First-principles data

Within r2SCAN+rVV10, HfO2 (polar orthorhombic Pca2₁) doped with Zn on 9.38% of the cation sublattice and charge-balanced by vacancies on 4.69% of O sites (stress-free, one quasi-random Hf29Zn3O61 cell) is found to have an average effective coordination number of Zn of 4.8, an average first-shell bond length of Zn of 2.078 angstrom, an average effective coordination number of Hf of 6.5, an average first-shell bond length of Hf of 2.120 angstrom, an average effective coordination number of O of 3.4 and an average first-shell bond length of O of 2.117 angstrom.
Zn-substituted m-phase ZrO2 (P21/c) with a Zn cation fraction of 9.38% and a compensating O-vacancy fraction of 4.69% (stress-free, one quasi-random Zr29Zn3O61 cell) was studied in r2SCAN+rVV10, where its average effective coordination number of Zn equals 5.3, its average first-shell bond length of Zn equals 2.101 angstrom, its average effective coordination number of Zr equals 6.5, its average first-shell bond length of Zr equals 2.131 angstrom, its average effective coordination number of O equals 3.4 and its average first-shell bond length of O equals 2.130 angstrom.
Zn-substituted m-phase Hf0.5Zr0.5O2 (P21/c) with a Zn cation fraction of 6.25% and a compensating O-vacancy fraction of 3.12% (stress-free, one quasi-random Hf15Zr15Zn2O62 cell) was studied in r2SCAN+rVV10, where its average effective coordination number of Zn equals 5.1, its average first-shell bond length of Zn equals 2.073 angstrom, its average effective coordination number of Hf equals 6.6, its average first-shell bond length of Hf equals 2.124 angstrom, its average effective coordination number of Zr equals 6.5 and its average first-shell bond length of Zr equals 2.130 angstrom.
rock salt Zn0.67Mg0.33O with uncompensated vacancies on 6.25% of the O sites (stress-free, one quasi-random Zn32Mg16O45 cell) was studied in r2SCAN+rVV10, where its average effective coordination number of Zn equals 5.4, its average first-shell bond length of Zn equals 2.133 angstrom, its average effective coordination number of Mg equals 6.0, its average first-shell bond length of Mg equals 2.099 angstrom, its average effective coordination number of O equals 5.9 and its average first-shell bond length of O equals 2.115 angstrom.
ZnO in the flat-layer P6_3/mmc-type hexagonal structure (planarity imposed), 8.33% of cation sites occupied by Cd (stress-free, one quasi-random Zn44Cd4O48 cell) was studied in r2SCAN+rVV10, where its average effective coordination number of Zn equals 4.4, its average first-shell bond length of Zn equals 2.026 angstrom, its average effective coordination number of Cd equals 4.8, its average first-shell bond length of Cd equals 2.212 angstrom, its average effective coordination number of O equals 4.3 and its average first-shell bond length of O equals 2.036 angstrom.
Within r2SCAN+rVV10, layered hexagonal phase of Zn0.67Mg0.33O with yttrium on 8.33% of the cation sites and a compensating cation-vacancy concentration of 4.17% of those sites, constrained to stay flat (stress-free, one quasi-random Zn26Mg16Y4O48 cell) is found to have an average effective coordination number of Zn of 4.6, an average first-shell bond length of Zn of 2.042 angstrom, an average effective coordination number of Mg of 4.7, an average first-shell bond length of Mg of 2.030 angstrom, an average effective coordination number of Y of 4.4 and an average first-shell bond length of Y of 2.171 angstrom.
Within r2SCAN+rVV10, wurtzite-type ZnO (stress-free) is found to have an average effective coordination number of Zn of 4.0, an average first-shell bond length of Zn of 1.967 angstrom, an average effective coordination number of O of 4.0 and an average first-shell bond length of O of 1.967 angstrom.
ZnO in the flat-layer P6_3/mmc-type hexagonal structure (planarity imposed), 25% of cation sites occupied by Sr (stress-free, one quasi-random Zn36Sr12O48 cell) was studied in r2SCAN+rVV10, where its average effective coordination number of Zn equals 3.8, its average first-shell bond length of Zn equals 2.005 angstrom, its average effective coordination number of Sr equals 4.9, its average first-shell bond length of Sr equals 2.395 angstrom, its average effective coordination number of O equals 3.4 and its average first-shell bond length of O equals 2.041 angstrom.
zinc blende ZnO with uncompensated vacancies on 4.17% of the O sites (stress-free, Zn48O46 cell) was studied in r2SCAN+rVV10, where its average effective coordination number of Zn equals 3.8, its average first-shell bond length of Zn equals 1.966 angstrom, its average effective coordination number of O equals 4.0 and its average first-shell bond length of O equals 1.965 angstrom.
zinc blende ZnO with Ca on 25% of the cation sites (stress-free, one quasi-random Zn36Ca12O48 cell) was studied in r2SCAN+rVV10, where its average effective coordination number of Zn equals 4.0, its average first-shell bond length of Zn equals 1.978 angstrom, its average effective coordination number of Ca equals 4.0, its average first-shell bond length of Ca equals 2.206 angstrom, its average effective coordination number of O equals 3.7 and its average first-shell bond length of O equals 2.010 angstrom.
Within r2SCAN+rVV10, wurtzite ZnO with Ca on 8.33% of the cation sites ((0001) film at +1% biaxial strain, one quasi-random Zn44Ca4O48 cell) is found to have an average effective coordination number of Zn of 4.0, an average first-shell bond length of Zn of 1.977 angstrom, an average effective coordination number of Ca of 4.1, an average first-shell bond length of Ca of 2.211 angstrom, an average effective coordination number of O of 3.9 and an average first-shell bond length of O of 1.986 angstrom.
Zn0.67Mg0.33O (wurtzite), Ti content 2.08% of cation sites, compensating cation vacancies 2.08% of cation sites (stress-free, one quasi-random Zn30Mg16TiO48 cell) was studied in r2SCAN+rVV10, where its average effective coordination number of Zn equals 4.0, its average first-shell bond length of Zn equals 1.969 angstrom, its average effective coordination number of Mg equals 4.0, its average first-shell bond length of Mg equals 1.963 angstrom, its average effective coordination number of Ti equals 3.9 and its average first-shell bond length of Ti equals 1.837 angstrom.
Within r2SCAN+rVV10, hexagonal wurtzite Zn0.67Mg0.33O with 2.08% anion-site S doping (stress-free, one quasi-random Zn32Mg16O47S cell) is found to have an average effective coordination number of Zn of 3.9, an average first-shell bond length of Zn of 1.976 angstrom, an average effective coordination number of Mg of 4.0, an average first-shell bond length of Mg of 1.964 angstrom, an average effective coordination number of O of 4.0 and an average first-shell bond length of O of 1.970 angstrom.
(Li, Al)-codoped w-ZnO with Li on 4.17% and Al on 4.17% of cation sites (stress-free, one quasi-random Zn44Li2Al2O48 cell) was studied in r2SCAN+rVV10, where its average effective coordination number of Zn equals 4.0, its average first-shell bond length of Zn equals 1.965 angstrom, its average effective coordination number of Li equals 4.0, its average first-shell bond length of Li equals 1.960 angstrom, its average effective coordination number of Al equals 4.0 and its average first-shell bond length of Al equals 1.786 angstrom.
Within r2SCAN+rVV10, manganese-doped wurtzite ZnO (8.33% of cation sites) (stress-free, one quasi-random Zn44Mn4O48 cell) is found to have an average effective coordination number of Zn of 4.0, an average first-shell bond length of Zn of 1.968 angstrom, an average effective coordination number of Mn of 4.0, an average first-shell bond length of Mn of 2.031 angstrom, an average effective coordination number of O of 4.0 and an average first-shell bond length of O of 1.972 angstrom.
Within r2SCAN+rVV10, rocksalt-structured ZnO with 16.7% of its cation sites taken by Na and 16.7% by Al (stress-free, one quasi-random Zn32Na8Al8O48 cell) is found to have an average effective coordination number of Zn of 5.6, an average first-shell bond length of Zn of 2.117 angstrom, an average effective coordination number of Al of 5.7, an average first-shell bond length of Al of 1.936 angstrom, an average effective coordination number of Na of 5.9 and an average first-shell bond length of Na of 2.239 angstrom.
rock salt Zn0.67Mg0.33O with uncompensated vacancies on 2.08% of the O sites (stress-free, one quasi-random Zn32Mg16O47 cell) was studied in r2SCAN+rVV10, where its average effective coordination number of Zn equals 5.8, its average first-shell bond length of Zn equals 2.126 angstrom, its average effective coordination number of Mg equals 6.0, its average first-shell bond length of Mg equals 2.101 angstrom, its average effective coordination number of O equals 6.0 and its average first-shell bond length of O equals 2.117 angstrom.
strontium-doped wurtzite Zn0.67Mg0.33O (8.33% of cation sites) (stress-free, one quasi-random Zn28Mg16Sr4O48 cell) was studied in r2SCAN+rVV10, where its average effective coordination number of Zn equals 4.0, its average first-shell bond length of Zn equals 1.979 angstrom, its average effective coordination number of Mg equals 4.0, its average first-shell bond length of Mg equals 1.974 angstrom, its average effective coordination number of Sr equals 4.1 and its average first-shell bond length of Sr equals 2.332 angstrom.
Within r2SCAN+rVV10, (Li, Sc)-codoped w-ZnO with Li on 4.17% and Sc on 4.17% of cation sites (stress-free, one quasi-random Zn44Li2Sc2O48 cell) is found to have an average effective coordination number of Zn of 4.0, an average first-shell bond length of Zn of 1.966 angstrom, an average effective coordination number of Li of 4.0, an average first-shell bond length of Li of 1.969 angstrom, an average effective coordination number of Sc of 4.0 and an average first-shell bond length of Sc of 1.987 angstrom.
Within r2SCAN+rVV10, antipolar orthorhombic (Pbca) Hf0.5Zr0.5O2 with Zn on 9.38% of the cation sites and compensating vacancies on 4.69% of the O sites (stress-free, one quasi-random Zr15Hf14Zn3O61 cell) is found to have an average effective coordination number of Zn of 4.4, an average first-shell bond length of Zn of 2.047 angstrom, an average effective coordination number of Hf of 6.6, an average first-shell bond length of Hf of 2.121 angstrom, an average effective coordination number of Zr of 6.6 and an average first-shell bond length of Zr of 2.141 angstrom.
Within r2SCAN+rVV10, ZnO in the flat-layer P6_3/mmc-type hexagonal structure (planarity imposed), 50% of cation sites occupied by Be (stress-free, one quasi-random Zn24Be24O48 cell) is found to have an average effective coordination number of Zn of 3.7, an average first-shell bond length of Zn of 1.941 angstrom, an average effective coordination number of Be of 3.2, an average first-shell bond length of Be of 1.622 angstrom, an average effective coordination number of O of 2.6 and an average first-shell bond length of O of 1.688 angstrom.
Within r2SCAN+rVV10, ZnO (wurtzite), La content 12.5% of cation sites, compensating cation vacancies 6.25% of cation sites (stress-free, one quasi-random Zn39La6O48 cell) is found to have an average effective coordination number of Zn of 4.0, an average first-shell bond length of Zn of 1.973 angstrom, an average effective coordination number of La of 4.9, an average first-shell bond length of La of 2.363 angstrom, an average effective coordination number of O of 3.5 and an average first-shell bond length of O of 1.989 angstrom.
Within r2SCAN+rVV10, calcium-doped wurtzite ZnO (4.17% of cation sites) (stress-free, one quasi-random Zn46Ca2O48 cell) is found to have an average effective coordination number of Zn of 4.0, an average first-shell bond length of Zn of 1.969 angstrom, an average effective coordination number of Ca of 4.0, an average first-shell bond length of Ca of 2.192 angstrom, an average effective coordination number of O of 3.9 and an average first-shell bond length of O of 1.973 angstrom.
Within r2SCAN+rVV10, ZnO (wurtzite), In content 4.17% of cation sites, compensating cation vacancies 2.08% of cation sites (stress-free, one quasi-random Zn45In2O48 cell) is found to have an average effective coordination number of Zn of 4.0, an average first-shell bond length of Zn of 1.967 angstrom, an average effective coordination number of In of 4.0, an average first-shell bond length of In of 2.065 angstrom, an average effective coordination number of O of 3.9 and an average first-shell bond length of O of 1.970 angstrom.